Cl on O's site in Ba5Pt2O9 (P321) (site 6g at 0.18 0.49 0.03) was studied in DD-RSH-CAM, where its charge-state transition level (+/0) referenced to the VBM equals 2.29 eV, its charge-state transition level (+/0) under the CBM equals 2.76 eV, its charge-state transition level (0/−) referenced to the VBM equals 2.66 eV and its charge-state transition level (0/−) under the CBM equals 2.38 eV.
The Mg$_{\mathrm{Si}}$–O$_{\mathrm{i}}$ center in beta-trisilicon tetranitride was studied in HSE06 (remark: Mg_Si–O_i(0) can rearrange into a lower defect; Mg_Si–O_i can rearrange into a lower defect), where its charge-state transition level (0/−) referenced to the VBM equals 0.88 eV and its charge-state transition level (0/−) under the CBM equals 4.90 eV.
Ca on Mg's site in CaMg3SiN4 (I41/a) (site 16f at 0.01 0.38 0.32) was studied in r2SCAN with HSE06 band edges, where its charge-state transition level (+/0) referenced to the VBM equals 0.46 eV and its charge-state transition level (+/0) under the CBM equals 3.25 eV.
Within HSE06, the point defect H$_{\mathrm{i}}$ in ScYSe$_3$ (C2/m) is found to have a charge-state transition level (+/−) referenced to the VBM of 1.30 eV and a charge-state transition level (+/−) under the CBM of 0.14 eV.
Within r2SCAN with HSE06 band edges, Mo on Y's site in Y2Mo3O12 (Pba2) (site 4c at 0.19 0.5 0.47) is found to have a charge-state transition level (3+/2+) referenced to the VBM of 1.25 eV, a charge-state transition level (3+/2+) under the CBM of 3.79 eV, a charge-state transition level (2+/+) referenced to the VBM of 2.00 eV, a charge-state transition level (2+/+) under the CBM of 3.03 eV, a charge-state transition level (+/0) referenced to the VBM of 3.31 eV and a charge-state transition level (+/0) under the CBM of 1.72 eV.
A manganese-on-carbon substitution in 4H-silicon carbide (position 2a, x/a = 0, y/b = 0, z/c = 0.19) was studied in HSE06, where its charge-state transition level (2+/+) referenced to the VBM equals 1.47 eV, its charge-state transition level (2+/+) under the CBM equals 1.67 eV, its charge-state transition level (+/0) referenced to the VBM equals 2.09 eV, its charge-state transition level (+/0) under the CBM equals 1.05 eV, its charge-state transition level (0/−) referenced to the VBM equals 2.75 eV and its charge-state transition level (0/−) under the CBM equals 0.39 eV.
Si on V's site in Sr2VN3 (C2/c) was studied in HSE06 (remark: further charges may be stable), where its charge-state transition level (0/−) referenced to the VBM equals 0.55 eV and its charge-state transition level (0/−) under the CBM equals 1.99 eV.
A vanadium atom occupying a Mg lattice site in ZnMgTe$_2$ (I$\bar{4}$2d) was studied in HSE06, where its charge-state transition level (+/0) referenced to the VBM equals 0.79 eV, its charge-state transition level (+/0) under the CBM equals 2.00 eV, its charge-state transition level (0/−) referenced to the VBM equals 2.60 eV and its charge-state transition level (0/−) under the CBM equals 0.19 eV.